First-principles data

With HSEsol, we obtain for Au₂Ge₂BiSb in Pm (ε_[001] = +0.5%, uniaxial) (remark: doubtful: it relaxed to a cell whose proportions differ from the given one's by over 8%) a theoretical bandgap energy of 0.00 eV. Calculations on Sr2CdO3 in I4/mmm with GGA-PBEsol yield a shear modulus (VRH average) of 55.41 GPa, a Young's modulus (Voigt–Reuss–Hill average) of 140.2 GPa, a second-order elastic constant C11 of 165.5 GPa, a second-order elastic constant C12 of 67.14 GPa and a second-order elastic constant C13 of 59.98 GPa. Calculations on Au₃PtGa₄ in P4/mmm with DFT-LDA (remark: doubtful: it includes the strain energy of another functional's geometry) yield an E_f of -0.16 eV/atom. With r²SCAN, we obtain for HfVTi₂N₄ in I4/mmm (remark: not the ground state; doubtful) an electronic density of states near the Fermi level (within about 0.2 eV) of 0.583 states/eV per atom. Calculations on BeZn₅S₄Te₂ in P3m1 with GGA-PBEsol yield a theoretical direct gap Eg,dir of 0.340 eV. Calculations on Cu₂GaZn₃ in P4̄m2 with WC yield an electronic density of states near the Fermi level (within about 0.2 eV) of 0.321 states/eV per atom. With DFT-LDA, we obtain for Li₂YSbSe₄ in P2/m (remark: doubtful) an electron effective mass m* of 0.34 m_e. Experimentally, unstrained SiC (cubic, F-43m) has a smallest direct gap of 6.0 eV (300 K). With GW (G0W0@r2SCAN), we obtain for SiC in P4₂/mnm (ε_[100] = -2%, uniaxial) a theoretical direct gap Eg,dir of 3.797 eV. With PET-OMAD-S (machine-learned potential), we obtain for Be6TeO5 in P31m an ω_max(Γ) of the simulation cell of 824.0 cm-1. With GGA-PBEsol, we obtain for HfZrNi₄Cu₆ in Immm an E_f of -0.19 eV/atom. Calculations on KNi₂Se₂ in I4/mmm with GGA-PBEsol yield a bulk resistivity × MFP, c direction of 28.76 10⁻¹⁶ Ω m². With WC, we obtain for orthorhombic SrCuO₂ (under biaxial strain of -2% in the (010) plane) a volume per atom of 13.7 Å³ per atom.